Calculations on a copper interstitial (Cuᵢ) in orthorhombic Sb₂Se₃ with r2SCAN+rVV10 with HSE06 band edges (remark: a lower state may be missing; less sure for a partly filled d or f shell) yield a transition level above valence band (+1/-1) of 1.14 eV and a transition level below conduction band (+1/-1) of 0.27 eV.
With r²SCAN, we obtain for the lithium-yttrium pair (Li(Al)–Y(Al)) in AlN (global-minimum configuration found for each charge state) (remark: not checked against measurements) a transition level above valence band (-1/-2) of 1.49 eV, a pressure coefficient of the transition level's height above the valence band (-1/-2) of 10 meV/GPa and a pressure coefficient of the transition level's depth below the conduction band (-1/-2) of 32 meV/GPa.
Calculations on Si_Se in free-standing monolayer penta-PdSe₂ with rev-vdW-DF2 (remark: such values missed their lab check) yield a transition level above valence band (0/-1) of 1.60 eV, a transition level below conduction band (0/-1) of -0.21 eV and a transition level relative to the vacuum level (0/-1) of -4.00 eV.
Calculations on the carbon-vacancy pair (C(Si)–v(Ge)) in zinc blende SiGe (atomically ordered alloy, net magnetization 1 μB/cell (q = -1), 0 μB/cell (q = -2)) with HISS (remark: the same atoms are lower as another defect; this method missed its lab check) yield a transition level above valence band (-1/-2) of 1.15 eV and a transition level below conduction band (-1/-2) of 0.20 eV.
With HSE, we obtain for Cl on Se's site beside Cl on Se's site across the layer in free-standing monolayer 2H-WSe2 (remark: such values missed their lab check) a transition level above valence band (0/-1) of 1.83 eV, a transition level below conduction band (0/-1) of 0.24 eV and a transition level relative to the vacuum level (0/-1) of -3.64 eV.
With HSE, we obtain for Ti on B's site in cubic BAs [F-43m] (net spin 0 μB at charge +1 and 1 μB at charge 0, in a metastable form at charge 0) (remark: it has rearranged away from the named sites) a transition level above valence band (+1/0) of 0.75 eV and a transition level below conduction band (+1/0) of 1.07 eV.
Calculations on a nitrogen self-interstitial (Nᵢ) in cubic BN [No. 216] (total magnetization (μB): 1 for q = 0, 0 for q = -1) with HISS (remark: this method missed its lab check) yield a transition level above valence band (0/-1) of 3.71 eV and a transition level below conduction band (0/-1) of 2.94 eV.
With HSE, we obtain for substitutional defect (NH₂)_Te in an unsupported 2H-MoTe₂ monolayer (remark: the defect holds the carrier little better than the perfect sheet does; the same atoms are lower as another defect; such values missed their lab check) a transition level above valence band (-1/-2) of 1.85 eV, a transition level below conduction band (-1/-2) of -0.28 eV and a transition level relative to the vacuum level (-1/-2) of -3.36 eV.
With DD-RSH-CAM, we obtain for molybdenum replacing zirconium (Mo(Zr)) in zircon-type ZrSiO₄ (remark: less sure for a partly filled d or f shell; the carriers may be the host's own; a charge may not be stable) a transition level above valence band (-1/-2) of 6.92 eV and a transition level below conduction band (-1/-2) of 1.08 eV.
Calculations on Ag interstitial in a-SiBCN with 8% H (averaged over the lowest-energy site in each cell) with r²SCAN (remark: not checked against measurements; the glass is a bond-switching model; the guest binds to a flaw of the glass in some cells; a charge between them is left out, as it didn't stay on the guest) yield a transition level above valence band (+1/-1) of 1.05 eV.
With HSE, we obtain for the carbon-yttrium pair (C(O)–Y(Zr)) in HfZrO₄ [No. 7] (ordered alloy, lowest-energy configuration for each charge state) (remark: its two charges lie on unlike sites or axes; not checked against measurements) a transition level above valence band (+1/-1) of 3.32 eV, a pressure coefficient of the transition level's height above the valence band (+1/-1) of 1 meV/GPa and a pressure coefficient of the transition level's depth below the conduction band (+1/-1) of 10 meV/GPa.
With r²SCAN, we obtain for the hafnium-magnesium pair (Hf(Si)–Mg(Si)) in beta-Si₃N₄ (global-minimum configuration found for each charge state) (remark: its two charges lie on unlike sites or axes; one charge would lose its carrier to a band; not checked against measurements) a transition level above valence band (0/-1) of -0.06 eV, a pressure coefficient of the transition level's height above the valence band (0/-1) of 9 meV/GPa and a pressure coefficient of the transition level's depth below the conduction band (0/-1) of 5 meV/GPa.
With HISS, we obtain for ruthenium replacing cadmium (Ru(Cd)) in CdTe (μ_tot(q = +1) = 1 μB, μ_tot(q = 0) = 2 μB, q = 0 in a metastable atomic configuration) (remark: a lower electronic state was found; this method missed its lab check) a transition level above valence band (+1/0) of 0.45 eV and a transition level below conduction band (+1/0) of 1.39 eV.
With DD-r2SCAN, we obtain for the niobium-silicon pair (Nb(Hf)–Si(Hf)) in monoclinic HfO₂ [No. 14] (total magnetization (μB): 1 for q = -2, 2 for q = -3) (remark: may be a broken-symmetry spin state; the pair isn't bound at some charges) a transition level above valence band (-2/-3) of 5.93 eV and a transition level below conduction band (-2/-3) of 0.65 eV.
With HSE, we obtain for the nitrogen-sulfur pair (N(O)–S(O)) in β-Ga₂O₃ (global-minimum configuration found for each charge state) (remark: its two charges lie on unlike sites or axes; not checked against measurements) a transition level above valence band (+1/-1) of 2.95 eV, a pressure coefficient of the transition level's height above the valence band (+1/-1) of 5 meV/GPa and a pressure coefficient of the transition level's depth below the conduction band (+1/-1) of 41 meV/GPa.
With r2SCAN+rVV10 with HSE06 band edges, we obtain for Bi on Se's site in As2Se3 [C2/m] (on the 4i site with 3 As neighbours at a mean 2.58 Å) (remark: spin-orbit coupling matters here, and is left out; a charge may not be stable; this method missed its lab check) a transition level above valence band (+3/+1) of 0.18 eV and a transition level below conduction band (+3/+1) of 0.88 eV.
Calculations on carbon replacing aluminum (C(Al)) in cubic GaAl₃P₄ [No. 215] (chemically ordered alloy) with HSE (remark: a charge may not be stable; this method missed its lab check) yield a transition level above valence band (+1/0) of 1.76 eV, a transition level below conduction band (+1/0) of 0.55 eV, a transition level above valence band (0/-1) of 1.80 eV and a transition level below conduction band (0/-1) of 0.51 eV.
With DD-r2SCAN, we obtain for substitutional iron (Fe(C)) in cubic C [No. 227] (global-minimum configuration found for each charge state) a transition level above valence band (0/-1) of 4.12 eV, a pressure coefficient of the transition level's height above the valence band (0/-1) of 5 meV/GPa and a pressure coefficient of the transition level's depth below the conduction band (0/-1) of 0 meV/GPa.
Calculations on manganese replacing lead (Mn(Pb)) in tetragonal PbTiO₃ [No. 99] with HSE (remark: less sure for a partly filled d or f shell; the host's gap is unsure; this method missed its lab check) yield a transition level above valence band (+1/0) of 1.59 eV, a transition level below conduction band (+1/0) of 1.53 eV, a transition level above valence band (0/-1) of 2.91 eV and a transition level below conduction band (0/-1) of 0.21 eV.
Calculations on osmium replacing titanium (Os(Ti)) in tetragonal SrTiO₃ [No. 140] (total magnetization (μB): 1 for q = +3, 2 for q = +2) with HISS (remark: depends on the cell's size; may include a distortion of the host itself; this method missed its lab check) yield a transition level above valence band (+3/+2) of 1.16 eV and a transition level below conduction band (+3/+2) of 2.89 eV.
With r2SCAN with HSE06 band edges, we obtain for a carbon interstitial (Cᵢ) in tetragonal InAlP₂ [No. 115] (remark: a lower state may be missing; a charge may not be stable) a transition level above valence band (+2/+1) of 0.18 eV and a transition level below conduction band (+2/+1) of 2.08 eV.
With HSE, we obtain for cobalt replacing tin (Co(Sn)) in tetragonal rutile SnO₂ (global-minimum configuration found for each charge state) (remark: the spin is unsure; not checked against measurements) a transition level above valence band (+1/0) of 0.14 eV, a pressure coefficient of the transition level's height above the valence band (+1/0) of -1 meV/GPa and a pressure coefficient of the transition level's depth below the conduction band (+1/0) of 56 meV/GPa.
Calculations on the germanium-hafnium pair (Ge(Y)–Hf(Y)) in cubic Y₂O₃ [No. 206] (global-minimum configuration found for each charge state) with DD-r2SCAN (remark: its two charges lie on unlike sites or axes; not checked against measurements) yield a transition level above valence band (0/-1) of 5.45 eV, a pressure coefficient of the transition level's height above the valence band (0/-1) of 27 meV/GPa and a pressure coefficient of the transition level's depth below the conduction band (0/-1) of 2 meV/GPa.
Calculations on interstitial Cr in Aurivillius-phase SrBi2Ta2O9 [Cmc21] with r2SCAN with HSE06 band edges (remark: a lower state may be missing; less sure for a partly filled d or f shell; a charge may not be stable; the host's gap is unsure) yield a transition level above valence band (+4/+3) of 2.24 eV, a transition level below conduction band (+4/+3) of 1.53 eV, a transition level above valence band (+3/+2) of 2.45 eV and a transition level below conduction band (+3/+2) of 1.31 eV.
As measured, GaP (zincblende, F-43m) has a defect level above the valence band of 0.056 eV (for Be, acceptor, Ga site) and a defect level above the valence band of 0.0566 eV (for Be, shallow acceptor, Ga site). With DD-RSH-CAM + a hydrogenic model with r2SCAN's band mass, we obtain for beryllium replacing gallium (Be(Ga)) in GaP (remark: this method missed its lab check) a transition level above valence band (0/-1) of 0.06 eV and a transition level below conduction band (0/-1) of 2.25 eV.
Calculations on a carbon interstitial (Cᵢ) in cubic Mg₃CdTe₄ [No. 215] (chemically ordered alloy) with HSE (remark: a lower state may be missing; spin-orbit coupling matters here, and is left out; the host's gap may be too narrow; this method missed its lab check) yield a transition level above valence band (+1/0) of 0.93 eV, a transition level below conduction band (+1/0) of 1.82 eV, a transition level above valence band (0/-1) of 1.97 eV, a transition level below conduction band (0/-1) of 0.78 eV, a transition level above valence band (-1/-2) of 2.44 eV and a transition level below conduction band (-1/-2) of 0.31 eV.
Calculations on a platinum interstitial (Ptᵢ) in cubic Al₄Sb₃As [No. 215] (chemically ordered alloy) with G0W0@r2SCAN + r2SCAN+rVV10 relaxation energies (remark: a lower state may be missing; spin-orbit coupling matters here, and is left out; less sure for a partly filled d or f shell; not converged with the cell's size; not checked against measurements) yield a transition level above valence band (+1/0) of 0.18 eV.
Calculations on Al_i in amorphous Ge₂As₃Se₅ (averaged over the lowest-energy site in each cell) with DD-PBE0 on r2SCAN geometries (remark: not checked against measurements; a learned potential made the glass; the guest binds to a flaw of the glass in some cells; a charge between them is left out, as it didn't stay on the guest) yield a transition level above valence band (+3/+1) of 0.13 eV.
With DD-r2SCAN, we obtain for the aluminum-zinc pair (Al(Si)–Zn(Si)) in Si (global-minimum configuration found for each charge state) a transition level above valence band (0/-1) of 0.20 eV, a pressure coefficient of the transition level's height above the valence band (0/-1) of -4 meV/GPa and a pressure coefficient of the transition level's depth below the conduction band (0/-1) of -13 meV/GPa.
Calculations on Zn_i in amorphous La₂O₃ (averaged over the lowest-energy site in each cell) with PBEsol on r2SCAN geometries (remark: not checked against measurements; a learned potential made the glass; charge or spin leaves the guest in some cells) yield a transition level above valence band (+2/0) of 2.40 eV.
With r²SCAN, we obtain for copper replacing lanthanum (Cu(La)) in A-La₂O₃ (total magnetization (μB): 2 for q = +2, 1 for q = +1) (remark: it has rearranged away from the named sites; the same atoms are lower as another defect; one charge would lose its carrier to a band; the host itself traps this carrier about as well; this method missed its lab check) a transition level above valence band (+2/+1) of -0.06 eV and a transition level below conduction band (+2/+1) of 4.29 eV.
With r2SCAN with HSE06 band edges, we obtain for Pb on Al's site in alpha-AlF3 [R-3c] (remark: spin-orbit coupling matters here, and is left out; the host's gap may be too narrow; this method missed its lab check) a transition level above valence band (+1/0) of 4.23 eV, a transition level below conduction band (+1/0) of 6.29 eV, a transition level above valence band (0/-1) of 5.10 eV and a transition level below conduction band (0/-1) of 5.42 eV.